Relaxed structures from a DFT study of these cases:
- N on O's site with added F near the interface of amorphous HfO2 on amorphous In2O3
- N on O's site near the interface of amorphous HfO2 on amorphous In2O3

They can include metastable forms and reference structures, such as a clean host or a free molecule. Learned potentials proposed many of the starting structures, and made any amorphous part.

A periodic cell (FHf40In52NO157, charge +1, net moment 1 μB), relaxed in r2SCAN:
251
Lattice="11 0 0 0 11 0 0 0 26.2338" pbc="T T T"
O 10.866 9.441 -0.001
Hf 5.273 5.429 0.116
O 10.939 4.448 0.227
Hf 7.727 8.17 0.246
O 9.486 7.163 0.318
O 5.778 9.482 0.279
O 1.062 0.781 0.545
In 9.753 0.172 0.603
O 3.696 6.488 0.641
O 7.654 0.869 0.724
In 1.611 5.635 0.782
O 2.7 3.636 0.97
O 2.671 9.591 1.169
In 0.679 2.801 1.327
In 5.706 0.371 1.417
In 4.315 8.336 1.404
O 3.75 1.237 1.6
O 8.69 9.477 1.629
O 9.87 1.87 1.881
In 7.941 2.843 1.944
In 10.661 8.422 1.928
O 5.548 4.778 1.969
O 6.641 7.6 1.953
O 1.195 7.084 2.352
In 2.116 0.134 2.476
O 6.064 2.139 2.58
In 4.182 3.147 2.597
O 0.804 4.501 2.667
O 8.294 4.696 3.06
O 0.26 10.123 3.191
O 1.262 1.863 3.313
In 6.601 6.019 3.318
O 5.716 10.279 3.315
O 4.195 7.715 3.434
In 7.518 9.109 3.355
In 10.232 5.49 3.579
O 9.564 7.55 3.577
In 2.459 6.584 3.93
In 10.221 1.349 3.966
O 8.228 1.97 3.972
O 3.387 4.612 4.069
In 1.5 3.595 4.503
In 6.388 0.999 4.558
O 4.275 2.12 4.553
O 2.75 10.625 4.583
O 6.925 7.611 4.788
O 8.17 10.428 4.833
O 10.337 3.408 4.881
In 4.387 9.223 4.921
O 0.898 5.668 5.112
In 8.178 3.733 5.17
O 6.351 5.074 5.196
In 0.932 9.676 5.16
O 2.399 8.086 5.496
O 9.106 5.625 5.648
In 9.026 7.682 5.6
In 4.749 3.838 5.681
O 10.778 0.484 5.804
O 6.644 2.557 6.02
In 3.31 1.049 6.135
O 5.193 10.874 6.147
O 1.874 2.731 6.404
In 6.103 6.656 6.638
O 10.635 8.82 6.573
In 9.035 10.512 6.729
In 10.771 4.912 6.757
O 4.798 8.308 6.92
O 4.231 5.478 6.972
O 7.945 8.593 7.147
In 2.925 7.077 7.247
O 4.271 2.594 7.427
In 0.408 1.631 7.561
O 2.073 0.034 7.706
O 10.078 3.211 7.732
O 1.547 5.409 7.934
O 7.594 0.439 7.982
In 6.21 1.993 8.008
In 5.935 9.842 8.013
In 2.901 3.865 8.359
O 9.695 5.926 8.381
O 10.214 0.012 8.52
O 7.086 3.72 8.648
In 0.645 9.512 8.635
O 6.567 6.633 8.675
In 8.472 7.577 8.928
O 2.026 7.95 8.879
O 5.063 0.521 9.137
O 1.647 2.327 9.293
In 9.04 4.049 9.388
In 2.936 0.633 9.65
In 0.603 6.341 9.593
O 7.311 9.389 9.627
O 10.4 8.153 9.787
O 4.015 4.591 9.934
In 6.018 4.99 9.897
In 8.593 0.227 9.981
O 4.507 9.193 10.248
O 9.484 2.164 10.435
O 1.538 10.187 10.543
O 10.671 4.811 10.63
In 0.441 2.841 11.011
In 6.153 8.118 10.958
In 2.717 8.451 11.019
O 8.04 7.165 11.063
O 7.674 4.361 11.195
In 5.394 0.019 11.343
O 1.845 6.58 11.375
O 7.233 0.992 11.522
O 3.699 1.119 11.532
O 5.514 6.242 11.617
O 9.489 10.285 11.74
In 9.694 8.167 11.784
O 1.995 3.974 11.937
In 3.609 5.298 11.968
In 8.307 2.663 12.291
O 6.413 9.531 12.447
In 0.545 10.558 12.547
O 0.991 1.553 12.559
In 7.708 5.777 12.71
In 0.365 5.239 12.798
O 10.198 3.501 12.907
In 2.944 2.352 13.133
O 4.558 3.681 13.069
O 0.156 8.608 13.142
N 3.171 8.75 13.136
O 9.611 6.538 13.189
In 7.984 10.575 13.332
O 2.556 9.919 13.388
O 9.028 1.401 13.859
O 7.148 3.347 14.04
O 3.912 6.023 14.193
O 1.477 3.641 14.444
Hf 10.976 2.282 14.486
O 6.788 5.871 14.507
F 4.957 10.079 14.47
O 0.286 0.227 14.618
O 0.799 6.229 14.597
O 3.461 1.184 14.83
Hf 5.396 4.254 14.777
O 8.758 9.081 14.78
Hf 10.529 7.819 14.921
Hf 4.258 8.073 15.003
O 6.99 0.352 15.138
In 2.058 10.68 15.428
Hf 2.35 5.293 15.506
Hf 7.912 2.185 15.566
O 9.708 3.425 15.663
O 1.139 8.655 15.717
O 6.037 8.143 15.752
O 3.612 3.765 15.937
Hf 4.97 0.495 16.025
O 5.885 2.509 16.201
O 9.267 6.386 16.169
O 3.598 9.539 16.347
Hf 7.203 6.724 16.395
O 3.215 6.992 16.442
O 0.941 1.887 16.493
Hf 8.138 10.045 16.507
O 9.135 0.829 16.556
O 5.714 5.293 16.657
O 10.102 9.572 17.13
Hf 9.416 4.616 17.236
O 1.573 4.808 17.313
O 7.991 3.187 17.447
O 6.199 10.502 17.368
Hf 2.537 2.883 17.542
Hf 2.154 8.343 17.479
Hf 10.9 0.547 17.603
O 3.643 1.006 17.593
O 7.859 8.284 17.683
O 1.531 10.299 17.812
Hf 6.198 3.924 17.969
O 7.636 5.556 18.226
O 0.508 7.3 18.155
O 4.349 3.316 18.492
O 10.523 4.31 18.82
Hf 9.876 8.496 18.847
O 8.357 10.328 18.846
O 1.397 1.492 19.001
O 9.947 1.495 19.097
Hf 6.492 9.558 19.081
Hf 2.894 0.02 19.328
O 3.045 8.89 19.303
Hf 1.134 5.652 19.365
O 5.773 7.716 19.406
O 3.072 6.146 19.541
O 2.076 3.725 19.578
O 4.923 10.618 19.848
O 8.966 7.103 19.944
Hf 0.186 2.799 20.149
O 6.064 4.383 20.051
Hf 7.079 6.291 20.226
O 10.479 9.799 20.223
Hf 8.82 0.502 20.465
Hf 4.018 3.531 20.452
O 7.127 1.699 20.589
Hf 3.962 7.494 20.564
O 0.451 7.288 20.678
O 3.623 1.566 20.76
O 7.092 10.123 21.067
O 0.265 4.795 21.177
O 1.898 10.602 21.229
O 8.37 5.03 21.315
O 9.511 2.377 21.367
Hf 5.548 0.655 21.504
O 5.437 6.534 21.614
Hf 0.824 8.961 21.749
Hf 7.398 3.377 21.829
O 3.148 4.605 21.914
Hf 9.825 6.44 21.853
O 1.04 2.326 21.987
O 7.747 7.5 22.013
O 5.314 2.756 22.122
O 2.735 7.853 22.125
O 9.262 10.992 22.374
O 9.974 8.42 22.654
O 4.217 10.78 22.709
Hf 2.424 0.928 22.797
Hf 7.979 9.444 22.886
Hf 1.268 4.332 23.005
O 6.445 4.652 23.246
Hf 10.188 1.642 23.272
O 0.463 6.295 23.304
O 6.728 0.203 23.51
O 8.163 2.667 23.5
Hf 4.391 4.272 23.527
Hf 6.565 6.657 23.475
O 6.147 8.688 23.722
O 0.773 0.443 23.816
O 2.933 2.71 23.778
O 10.685 3.521 23.927
O 8.964 6.222 23.923
O 1.135 8.872 23.862
Hf 2.606 7.189 24.12
O 4.625 6.259 24.2
O 2.498 5.126 24.412
Hf 5.005 10.214 24.537
Hf 10.43 7.766 24.719
O 3.109 0.322 24.837
O 8.579 8.976 24.811
O 9.3 1.017 25.002
O 3.506 8.807 24.986
Hf 7.358 1.676 25.074
In 9.329 4.587 25.2
O 4.902 3.722 25.437
O 5.422 1.045 25.558
O 6.788 6.545 25.636
Hf 1.749 10.014 25.559
O 1.221 7.224 25.681
In 3.459 2.137 25.851
O 7.808 3.493 26.124

A periodic cell (FHf40In52NO157, charge +1, net moment 1 μB), relaxed in r2SCAN:
251
Lattice="11 0 0 0 11 0 0 0 26.2338" pbc="T T T"
O 10.883 9.42 0.009
Hf 5.266 5.425 0.129
O 10.984 4.427 0.2
O 9.504 7.151 0.338
Hf 7.752 8.156 0.268
O 5.793 9.466 0.279
O 1.076 0.765 0.545
In 9.777 0.165 0.6
O 7.676 0.846 0.71
O 3.703 6.493 0.67
In 1.618 5.635 0.822
O 2.719 3.628 0.98
O 2.688 9.573 1.18
In 0.696 2.794 1.335
In 5.728 0.361 1.418
In 4.348 8.335 1.449
O 3.764 1.218 1.596
O 8.705 9.474 1.645
O 9.88 1.865 1.874
In 7.955 2.851 1.941
O 5.568 4.783 1.977
O 6.651 7.616 1.975
In 10.669 8.439 1.966
O 1.189 7.087 2.386
In 2.127 0.127 2.486
O 6.076 2.139 2.551
In 4.195 3.143 2.596
O 0.794 4.508 2.666
O 8.32 4.716 3.046
O 0.268 10.139 3.215
O 1.272 1.867 3.313
In 6.632 6.028 3.322
O 5.722 10.283 3.323
In 7.542 9.124 3.392
O 4.209 7.731 3.478
In 10.245 5.523 3.599
O 9.575 7.592 3.636
In 10.218 1.358 3.97
O 8.226 1.997 3.957
In 2.47 6.606 3.963
O 3.381 4.624 4.065
O 4.293 2.136 4.539
In 1.497 3.603 4.504
In 6.386 1.017 4.571
O 2.745 10.643 4.593
O 6.958 7.627 4.814
O 10.346 3.408 4.878
O 8.137 10.486 4.85
In 4.382 9.251 4.965
O 0.914 5.671 5.135
In 8.196 3.746 5.171
O 6.361 5.092 5.184
In 0.931 9.707 5.203
O 2.396 8.103 5.522
O 9.133 5.628 5.641
In 4.746 3.881 5.663
In 9.052 7.681 5.686
O 10.732 0.493 5.819
O 6.664 2.584 6.024
In 3.302 1.078 6.136
O 5.165 10.902 6.183
O 1.837 2.728 6.411
In 6.097 6.708 6.61
O 10.659 8.838 6.622
In 10.782 4.929 6.782
In 8.971 10.544 6.761
O 4.25 5.521 6.984
O 4.779 8.346 6.97
O 7.975 8.645 7.196
In 2.916 7.083 7.272
O 4.26 2.648 7.353
In 0.358 1.645 7.563
O 2.038 0.024 7.694
O 10.029 3.245 7.731
O 7.541 0.48 8.023
In 6.196 2.084 8.012
O 1.547 5.394 7.989
In 5.798 9.915 8.152
In 2.863 3.806 8.378
O 9.68 6.007 8.375
O 10.176 0.043 8.546
O 6.651 6.598 8.584
O 7.05 3.775 8.738
In 0.588 9.51 8.659
O 1.981 7.94 8.891
In 8.384 7.66 9.025
O 5.013 0.72 9.143
O 1.565 2.302 9.299
In 8.986 4.137 9.372
In 0.533 6.371 9.609
In 2.869 0.573 9.651
O 7.225 9.455 9.721
O 10.315 8.182 9.85
In 5.9 5.13 9.852
In 8.559 0.31 9.984
O 4.056 4.24 9.99
O 4.443 9.485 10.175
O 9.416 2.274 10.451
O 1.509 10.123 10.553
O 10.57 4.857 10.654
O 4.74 6.698 10.905
In 2.842 8.346 10.944
In 0.376 2.881 11.013
O 7.858 7.344 11.234
In 5.998 8.372 11.209
In 5.337 0.359 11.32
O 7.457 4.564 11.332
O 1.711 6.612 11.42
O 7.241 1.133 11.495
O 3.537 1.229 11.508
O 9.455 10.348 11.746
In 3.543 5.253 11.875
In 9.662 8.237 11.851
O 1.907 4.002 11.951
In 8.248 2.808 12.316
In 0.571 10.57 12.504
O 0.912 1.581 12.579
O 6.128 9.921 12.608
In 0.33 5.317 12.818
In 7.69 5.957 12.861
O 10.154 3.573 12.95
O 4.549 3.708 13.035
In 2.901 2.402 13.142
N 3.314 8.773 13.082
F 5.835 7.392 13.209
O 0.143 8.682 13.21
O 9.616 6.625 13.252
O 2.642 9.918 13.258
In 7.941 10.682 13.295
O 9.024 1.431 13.877
O 7.018 3.129 14.066
O 3.894 5.893 14.192
Hf 10.952 2.295 14.489
O 1.469 3.643 14.453
O 0.373 0.258 14.69
O 3.657 1.124 14.695
O 6.905 5.615 14.698
O 0.761 6.236 14.686
O 8.738 9.112 14.679
Hf 5.365 4.14 14.816
Hf 4.449 7.863 14.821
Hf 10.539 7.911 14.999
O 6.909 0.28 15.149
In 2.198 10.604 15.273
Hf 2.345 5.275 15.508
Hf 7.911 2.125 15.612
O 9.655 3.405 15.671
O 6.173 8.163 15.736
O 1.274 8.656 15.657
O 3.579 3.684 15.94
O 3.954 9.634 15.87
Hf 4.979 0.534 16.124
O 5.895 2.5 16.296
O 9.254 6.384 16.256
O 3.31 7.023 16.366
Hf 8.096 9.942 16.449
O 9.128 0.713 16.537
O 0.892 1.979 16.535
Hf 7.184 6.655 16.482
O 5.646 5.261 16.736
O 10.117 9.38 16.967
Hf 9.405 4.582 17.261
O 1.66 4.832 17.358
Hf 2.173 8.28 17.424
O 6.235 10.5 17.422
Hf 10.96 0.491 17.499
O 8.002 3.136 17.495
O 3.675 0.987 17.607
Hf 2.522 2.882 17.585
O 7.85 8.242 17.723
O 1.653 10.278 17.663
Hf 6.199 3.889 18.012
O 0.585 7.291 18.148
O 7.638 5.5 18.28
O 4.349 3.283 18.52
O 10.569 4.274 18.802
Hf 9.862 8.458 18.802
O 8.446 10.241 18.826
O 1.437 1.423 18.983
O 10.008 1.412 19.041
Hf 6.544 9.509 19.095
O 3.084 8.851 19.224
Hf 2.919 10.965 19.341
Hf 1.174 5.62 19.392
O 5.801 7.673 19.4
O 2.086 3.679 19.599
O 3.111 6.101 19.578
O 9.003 7.068 19.942
O 4.94 10.54 19.878
Hf 0.207 2.741 20.126
O 6.069 4.344 20.1
O 10.554 9.73 20.166
Hf 7.097 6.259 20.265
Hf 8.858 0.465 20.428
Hf 4.042 3.48 20.48
O 7.151 1.651 20.569
Hf 3.992 7.483 20.56
O 0.495 7.224 20.693
O 3.653 1.511 20.76
O 7.145 10.084 21.049
O 0.28 4.743 21.182
O 1.938 10.548 21.218
O 9.538 2.326 21.326
O 8.401 4.984 21.314
Hf 5.582 0.604 21.517
O 5.45 6.532 21.627
Hf 0.842 8.915 21.74
Hf 7.41 3.336 21.816
O 3.17 4.56 21.923
Hf 9.856 6.392 21.859
O 1.062 2.275 21.97
O 7.772 7.454 22.019
O 5.337 2.697 22.14
O 2.757 7.832 22.119
O 9.309 10.942 22.331
O 9.997 8.379 22.647
O 4.236 10.743 22.716
Hf 2.448 0.889 22.8
Hf 8.013 9.409 22.883
Hf 1.291 4.287 23.006
O 6.459 4.628 23.227
Hf 10.209 1.595 23.251
O 0.48 6.251 23.313
O 6.755 0.165 23.486
O 8.188 2.622 23.476
Hf 4.41 4.243 23.543
Hf 6.588 6.631 23.502
O 6.17 8.661 23.712
O 0.793 0.402 23.805
O 2.942 2.676 23.783
O 10.704 3.47 23.913
O 8.981 6.189 23.933
O 1.148 8.835 23.864
Hf 2.619 7.162 24.12
O 4.648 6.232 24.214
O 2.525 5.099 24.402
Hf 5.023 10.179 24.544
Hf 10.448 7.736 24.732
O 3.125 0.292 24.843
O 8.595 8.938 24.809
O 9.316 0.964 24.975
O 3.522 8.78 24.981
Hf 7.381 1.645 25.066
In 9.364 4.548 25.192
O 5.444 1.021 25.54
O 4.915 3.704 25.452
Hf 1.77 9.98 25.57
O 6.798 6.531 25.66
O 1.242 7.199 25.686
In 3.47 2.111 25.86
O 7.842 3.457 26.105

A periodic cell (FHf40In52NO157, charge -1, net moment 1 μB), relaxed in r2SCAN:
251
Lattice="11 0 0 0 11 0 0 0 26.2338" pbc="T T T"
O 10.896 9.494 0.011
Hf 7.725 8.146 0.208
O 5.857 9.484 0.235
Hf 5.541 5.519 0.313
O 9.533 7.156 0.263
O 10.996 4.58 0.396
O 3.866 6.498 0.536
In 9.852 0.238 0.631
O 1.077 0.843 0.562
In 1.795 5.718 0.617
O 7.746 0.864 0.737
O 2.724 3.696 0.989
O 2.809 9.69 1.116
In 5.738 0.362 1.376
In 0.767 2.921 1.41
In 4.349 8.325 1.453
O 3.786 1.29 1.586
O 6.472 7.226 1.638
O 8.67 9.338 1.664
O 9.905 1.996 1.879
In 10.716 8.344 1.911
In 7.934 2.891 2.036
O 5.57 4.636 2.088
O 1.503 7.278 2.099
In 2.128 0.166 2.452
O 6.105 2.037 2.621
In 4.189 3.09 2.692
O 1.014 4.777 2.882
O 8.263 4.777 2.956
O 0.194 10.209 3.061
O 5.608 10.156 3.172
O 1.37 1.972 3.278
In 7.476 9.194 3.326
In 6.505 5.949 3.445
O 4.245 7.512 3.417
In 10.149 5.349 3.612
O 10.027 7.469 3.748
In 2.348 6.462 3.809
In 10.277 1.442 3.907
O 8.241 2.041 4.08
O 3.49 4.533 4.163
O 7.164 7.588 4.493
O 2.666 10.585 4.498
In 6.326 0.972 4.566
O 4.347 2.027 4.634
O 10.426 3.433 4.737
In 1.569 3.619 4.662
In 4.215 9.063 4.86
O 7.898 10.473 4.897
In 0.788 9.62 5.046
O 2.222 8.066 5.293
O 6.424 5.025 5.405
In 8.307 3.586 5.544
O 1.263 5.598 5.568
O 10.697 0.486 5.684
O 9.234 5.497 5.664
In 8.953 7.525 5.659
In 4.789 3.754 5.804
O 5.091 10.688 6.093
In 3.221 0.883 6.154
O 6.692 2.397 6.213
O 1.825 2.55 6.425
O 10.35 8.915 6.459
O 4.605 7.954 6.654
In 8.965 10.568 6.651
In 10.754 4.963 7.035
In 2.624 6.754 7.013
O 4.175 5.242 7.211
In 6.007 6.375 7.16
O 7.581 7.915 7.182
O 4.223 2.399 7.43
O 9.626 3.124 7.415
In 0.33 1.582 7.533
O 1.89 10.891 7.607
In 6.029 1.463 7.926
In 5.713 9.391 7.875
O 7.388 10.804 8.044
O 1.578 5.029 8.138
O 10.075 6.49 8.305
O 10.092 0.122 8.38
In 2.949 3.583 8.566
O 7.278 5.189 8.594
O 1.677 7.726 8.578
In 0.332 9.286 8.565
O 4.716 0.068 8.913
In 8.245 7.198 9.104
O 5.931 7.691 9.1
O 1.477 2.144 9.338
In 8.688 3.494 9.348
O 6.695 2.436 9.624
In 2.66 0.293 9.65
In 0.708 6.071 9.713
O 9.537 8.875 9.683
O 10.445 4.362 9.964
In 8.603 10.818 10
O 4.066 4.207 10.143
In 6.05 4.508 10.19
O 1.219 10.01 10.433
O 9.335 1.804 10.65
O 6.723 10.009 10.804
In 5.472 0.69 10.915
In 0.344 2.86 11.074
O 3.475 7.187 11.067
In 5.507 8.045 11.127
F 3.986 9.778 11.051
O 3.566 1.417 11.218
O 7.904 7.335 11.195
O 7.838 4.285 11.331
O 0.458 7.152 11.444
O 1.64 4.659 11.541
O 5.716 5.928 11.741
In 2.101 8.578 11.677
In 9.688 8.267 11.805
In 3.641 5.326 11.95
O 9.03 10.289 12.073
In 8.249 2.579 12.428
O 6.687 1.177 12.502
O 0.954 1.562 12.727
In 7.622 5.905 12.746
O 10.236 3.65 12.881
In 0.197 5.498 12.919
In 3.023 2.254 13.053
O 4.493 3.67 13.12
O 5.737 8.712 13.188
In 7.193 10.239 13.209
O 0.111 9.011 13.342
In 10.527 10.994 13.281
O 9.479 6.753 13.402
N 3.047 8.867 13.553
O 9.256 1.545 14.008
O 7.228 3.55 14.202
O 1.635 3.87 14.223
O 3.957 5.998 14.175
O 3.688 0.991 14.575
Hf 0.124 2.631 14.594
O 6.586 6.139 14.571
O 0.753 6.383 14.746
O 8.661 9.215 14.7
Hf 5.385 4.314 14.815
Hf 4.62 7.936 14.75
In 2.277 10.395 14.758
O 6.893 0.342 15.148
O 0.532 0.53 15.126
Hf 10.441 8.025 15.095
Hf 2.407 5.478 15.521
Hf 7.938 2.196 15.607
O 9.702 3.615 15.658
O 1.217 8.801 15.709
O 3.6 3.84 15.948
O 6.187 8.438 15.925
O 3.852 9.74 16.126
Hf 4.925 0.582 16.189
O 5.91 2.591 16.262
O 9.221 6.495 16.259
O 3.357 7.136 16.341
Hf 7.181 6.832 16.475
Hf 8.081 10.054 16.476
O 9.146 0.818 16.577
O 0.904 2.434 16.609
O 5.735 5.344 16.721
O 10.06 9.367 16.88
Hf 9.416 4.716 17.289
Hf 0.097 0.745 17.379
O 1.739 5.039 17.38
Hf 2.315 8.537 17.353
O 8.058 3.212 17.477
O 6.268 10.723 17.493
O 3.67 1.159 17.628
Hf 2.584 3.104 17.652
O 7.873 8.354 17.787
O 1.516 10.399 17.895
Hf 6.26 3.964 18.006
O 0.692 7.486 18.139
O 7.674 5.598 18.261
O 4.417 3.43 18.561
O 10.623 4.445 18.803
Hf 9.948 8.609 18.796
O 8.504 10.372 18.819
O 10.101 1.545 19.031
O 1.515 1.66 18.963
Hf 6.593 9.663 19.123
O 3.184 9.023 19.208
Hf 2.935 0.138 19.368
Hf 1.23 5.823 19.364
O 5.857 7.823 19.377
O 2.146 3.881 19.642
O 3.178 6.24 19.593
O 9.101 7.17 19.9
O 4.979 10.703 19.912
Hf 0.26 2.916 20.128
O 6.156 4.452 20.091
Hf 7.173 6.388 20.211
O 10.523 9.877 20.249
Hf 8.966 0.582 20.419
Hf 4.107 3.66 20.526
Hf 4.048 7.655 20.517
O 7.225 1.78 20.588
O 0.549 7.399 20.668
O 3.687 1.691 20.785
O 7.204 10.225 21.057
O 0.309 4.899 21.193
O 1.952 10.734 21.216
O 9.604 2.471 21.336
O 8.449 5.12 21.299
Hf 5.641 0.76 21.529
O 5.51 6.635 21.523
Hf 0.874 9.081 21.732
Hf 7.468 3.47 21.824
Hf 9.928 6.516 21.835
O 1.11 2.453 21.996
O 3.218 4.709 21.988
O 7.828 7.586 21.981
O 2.817 8.039 22.064
O 5.394 2.835 22.151
O 9.351 0.104 22.369
O 10.038 8.51 22.641
O 4.279 10.911 22.728
Hf 2.496 1.049 22.82
Hf 8.068 9.543 22.876
Hf 1.339 4.434 23.025
O 6.489 4.758 23.208
O 0.651 6.438 23.233
Hf 10.256 1.768 23.278
Hf 6.539 6.778 23.382
O 6.809 0.297 23.513
O 8.233 2.745 23.5
Hf 4.465 4.387 23.618
O 6.186 8.808 23.638
O 0.838 0.578 23.822
O 3.014 2.809 23.817
O 1.181 9.018 23.825
O 9.199 6.274 23.889
O 10.769 3.639 24.003
O 4.61 6.417 24.007
Hf 2.656 7.295 24.028
O 2.527 5.219 24.501
Hf 5.058 10.29 24.535
Hf 10.493 7.859 24.687
O 8.603 9.006 24.796
O 3.164 0.421 24.866
O 3.549 8.907 24.914
O 9.388 1.097 25.013
Hf 7.462 1.751 25.097
In 9.411 4.739 25.316
O 6.918 6.542 25.434
O 4.987 3.888 25.52
O 5.505 1.133 25.568
O 1.296 7.362 25.615
Hf 1.806 10.082 25.558
In 3.552 2.243 25.875
O 7.871 3.566 26.165

A periodic cell (FHf40In52NO157, charge -1, net moment 1 μB), relaxed in r2SCAN:
251
Lattice="11 0 0 0 11 0 0 0 26.2338" pbc="T T T"
O 10.896 9.512 0.015
Hf 7.731 8.166 0.2
Hf 5.585 5.508 0.318
O 9.537 7.169 0.257
O 5.856 9.493 0.252
O 0.002 4.599 0.411
O 3.902 6.481 0.531
In 9.852 0.255 0.619
O 1.08 0.851 0.571
In 1.821 5.723 0.554
O 7.746 0.892 0.741
O 2.731 3.701 0.992
O 2.808 9.684 1.117
In 5.741 0.366 1.383
In 0.776 2.936 1.423
In 4.347 8.315 1.425
O 3.79 1.29 1.59
O 6.511 7.221 1.648
O 8.676 9.353 1.667
O 9.918 2.002 1.884
In 10.725 8.336 1.899
In 7.94 2.878 2.036
O 5.581 4.628 2.096
O 1.504 7.248 2.08
In 2.132 0.16 2.446
O 6.106 2.039 2.634
In 4.192 3.086 2.694
O 1.023 4.754 2.902
O 8.266 4.74 3.003
O 0.208 10.19 3.074
O 5.632 10.167 3.203
O 1.382 1.958 3.291
In 7.487 9.166 3.324
In 6.512 5.935 3.447
O 4.253 7.503 3.394
In 10.16 5.33 3.62
O 10.014 7.45 3.73
In 2.359 6.441 3.787
In 10.292 1.415 3.903
O 8.252 1.99 4.078
O 3.504 4.513 4.179
O 7.153 7.572 4.506
O 2.692 10.553 4.483
In 6.344 0.941 4.554
O 4.35 1.994 4.636
O 10.427 3.407 4.74
In 1.572 3.607 4.672
In 4.237 9.037 4.854
O 7.898 10.42 4.93
In 0.808 9.601 5.054
O 2.24 8.041 5.284
O 6.43 4.984 5.402
In 8.315 3.556 5.526
O 1.262 5.585 5.566
In 8.96 7.504 5.641
O 10.702 0.458 5.685
O 9.243 5.475 5.682
In 4.806 3.7 5.813
In 3.205 0.862 6.119
O 5.108 10.671 6.143
O 6.697 2.358 6.214
O 1.827 2.545 6.44
O 10.365 8.877 6.463
O 4.625 7.89 6.627
In 8.98 10.533 6.665
In 10.76 4.924 7.05
In 2.628 6.71 6.994
In 6.029 6.306 7.144
O 4.188 5.174 7.232
O 7.599 7.858 7.185
O 4.216 2.316 7.449
O 9.623 3.075 7.398
In 0.327 1.555 7.531
O 1.883 10.869 7.546
In 5.998 1.321 7.857
In 5.727 9.289 7.878
O 1.593 5.005 8.124
O 7.397 10.721 8.09
O 10.114 6.463 8.323
O 10.112 0.075 8.387
In 2.962 3.568 8.541
O 7.282 5.085 8.57
O 1.699 7.67 8.572
In 0.324 9.203 8.559
O 4.693 10.908 8.971
In 8.279 7.113 9.083
O 5.939 7.569 9.07
In 8.698 3.443 9.333
O 1.513 2.115 9.352
In 2.653 0.292 9.56
O 6.615 2.316 9.594
In 0.742 6.014 9.743
O 9.524 8.842 9.697
O 10.497 4.274 9.883
In 8.617 10.775 10.023
O 4.032 4.083 10.205
In 6.025 4.41 10.16
O 1.316 9.944 10.351
O 9.311 1.766 10.619
In 5.576 0.757 10.843
O 6.595 9.916 10.853
In 0.355 2.847 11.106
O 3.539 7.35 11.141
In 5.648 7.891 11.119
O 7.92 7.213 11.153
O 3.602 1 11.338
O 7.839 4.22 11.263
O 0.414 7.154 11.436
O 1.645 4.764 11.503
O 5.721 5.799 11.715
In 9.632 8.245 11.831
In 1.97 8.574 11.755
In 3.641 5.386 11.975
O 8.931 10.252 12.09
In 8.259 2.553 12.416
O 6.709 1.147 12.498
O 1.038 1.687 12.772
O 10.215 3.689 12.832
In 7.636 5.821 12.761
In 3.09 2.182 12.992
In 0.212 5.517 12.977
O 4.436 3.691 13.137
O 5.925 8.342 13.146
In 7.021 10.166 13.214
O 0.09 9 13.331
O 9.46 6.757 13.423
N 2.995 9.065 13.508
In 10.158 10.814 13.672
O 9.275 1.641 14.026
O 7.201 3.524 14.128
O 1.538 4.085 14.247
O 3.999 6.114 14.158
F 5.059 10.38 14.247
Hf 0.165 2.679 14.56
O 6.746 6.016 14.64
Hf 4.572 8.166 14.742
O 8.72 9.394 14.688
O 3.419 1.255 14.807
Hf 5.391 4.359 14.819
O 0.778 6.506 14.761
In 2.213 10.522 14.781
O 6.998 0.483 15.229
O 0.449 0.574 15.168
Hf 10.457 8.022 15.155
Hf 2.441 5.568 15.521
Hf 7.955 2.288 15.619
O 9.722 3.696 15.639
O 1.191 8.888 15.711
O 3.601 3.933 15.938
O 6.214 8.486 15.865
Hf 4.934 0.595 16.095
O 5.907 2.683 16.247
O 3.734 9.8 16.223
O 9.229 6.576 16.289
O 3.376 7.24 16.316
Hf 7.155 6.873 16.481
Hf 8.082 10.163 16.531
O 9.172 0.898 16.612
O 0.929 2.496 16.582
O 5.689 5.416 16.748
O 10.038 9.4 16.891
Hf 9.428 4.777 17.279
Hf 0.112 0.835 17.4
O 1.761 5.109 17.378
Hf 2.312 8.613 17.353
O 8.065 3.287 17.482
O 6.214 10.727 17.484
O 3.7 1.194 17.631
Hf 2.608 3.151 17.618
O 7.852 8.412 17.8
O 1.469 10.444 17.939
Hf 6.252 4.025 18
O 0.662 7.524 18.122
O 7.668 5.654 18.259
O 4.419 3.479 18.562
O 10.63 4.492 18.795
Hf 9.945 8.65 18.796
O 8.478 10.451 18.806
O 1.52 1.727 18.946
O 10.102 1.604 19.053
Hf 6.58 9.706 19.126
O 3.177 9.075 19.208
Hf 2.951 0.204 19.334
Hf 1.233 5.873 19.344
O 5.848 7.864 19.374
O 2.15 3.933 19.636
O 3.178 6.288 19.595
O 9.096 7.211 19.904
O 4.973 10.737 19.932
Hf 0.265 2.972 20.129
O 6.154 4.498 20.095
Hf 7.17 6.432 20.204
O 10.489 9.924 20.259
Hf 8.966 0.628 20.427
Hf 4.097 3.71 20.52
Hf 4.043 7.711 20.507
O 7.221 1.824 20.597
O 0.545 7.453 20.656
O 3.689 1.739 20.782
O 7.206 10.267 21.064
O 0.306 4.946 21.193
O 1.941 10.79 21.211
O 9.601 2.52 21.347
O 8.446 5.165 21.3
Hf 5.637 0.807 21.53
O 5.505 6.683 21.517
Hf 0.869 9.136 21.721
Hf 7.466 3.515 21.825
Hf 9.93 6.559 21.826
O 1.11 2.502 21.999
O 3.211 4.751 21.998
O 7.825 7.627 21.987
O 2.815 8.094 22.056
O 5.388 2.881 22.157
O 9.346 0.15 22.381
O 10.038 8.55 22.642
O 4.28 10.954 22.735
Hf 2.486 1.083 22.814
Hf 8.071 9.581 22.876
Hf 1.335 4.473 23.023
O 6.487 4.8 23.212
O 0.667 6.485 23.224
Hf 10.252 1.815 23.281
Hf 6.517 6.821 23.367
O 6.809 0.338 23.526
O 8.225 2.791 23.51
Hf 4.465 4.413 23.614
O 6.189 8.849 23.648
O 0.831 0.625 23.823
O 3.017 2.839 23.821
O 1.181 9.063 23.816
O 9.223 6.307 23.89
O 10.769 3.683 24.01
O 4.592 6.45 23.982
Hf 2.654 7.331 24.003
O 2.514 5.25 24.521
Hf 5.054 10.325 24.532
Hf 10.497 7.892 24.675
O 8.61 9.042 24.801
O 3.157 0.441 24.871
O 3.554 8.929 24.912
O 9.383 1.146 25.021
Hf 7.456 1.786 25.095
In 9.414 4.779 25.329
O 6.914 6.575 25.422
O 4.995 3.902 25.514
O 5.503 1.152 25.583
O 1.308 7.411 25.608
Hf 1.808 10.094 25.559
In 3.555 2.258 25.873
O 7.856 3.616 26.182
